Compound, Symmetry, Method, ΔHf [eV per atom], experimental value
Ba₃SbI₃, "Pm3̄m, no. 221", r2SCAN+rVV10, -1.82, -
NaCrAs, P4/nmm, PBE, -0.27, -
matteuccite (NaHSO₄·H₂O), -, r2SCAN+rVV10, -1.48, formation enthalpy -339.2 kcal/mol for NaHSO4(H2O) (monoclinic)
La₃SnSe₃, "P4/nmm, no. 129", r2SCAN+rVV10, -1.99, -
LiCuMnS2, P4222, r2SCAN, -0.90, -
KEuGeS₄, "P2₁, no. 4", r2SCAN+rVV10, -1.31, -
Na₃VSe₄, "I4̄3m, no. 217", r2SCAN+rVV10, -1.07, -
Rb₂Ti₂O₅, "C2/m, no. 12", PBE, -2.67, -
Ni₂FeOF₅, "I4₁md, no. 109", r2SCAN+U, -2.21, -
SrPdTl₂, "Cmcm, no. 63", r2SCAN, -0.49, -
ScHf₃Ni₂Si₄, "Cm, no. 8", r2SCAN, -0.91, -
TaF₅, "I4/m, no. 87", r2SCAN+rVV10, -3.42, "TaF5 (monoclinic, C2/m): formation enthalpy -1904 kJ/mol"